We ran r2SCAN+rVV10 on I41md NbAs(103) on Pnma NdBO3(100), fit 2 (remark: this method failed a lab check: work of separation) and found that its work of interfacial separation is 1.21 J m-2.

We ran r2SCAN+rVV10 on TiAl3 (101) (I4/mmm) grown on CuBSe2 (110) (I-42d) (remark: this method failed a lab check: work of separation) and found that its work of interfacial separation is 1.82 J m-2.

When Ru (0001) (P6_3/mmc) grown on MoS2 (0001) (R3m) is calculated with r2SCAN+rVV10, the minimum distance across the interface d_min is 2.37 angstrom and the potential step due to the interface dipole is 0.154 eV.

We ran r2SCAN+rVV10 with HSE06 band edges on a film of WS2 (0001) (P6_3/mmc) on InSb (111)A (F-43m) and found that its VBO (film − the substrate) is -0.963 eV and its CBO (film − the substrate) is 0.452 eV.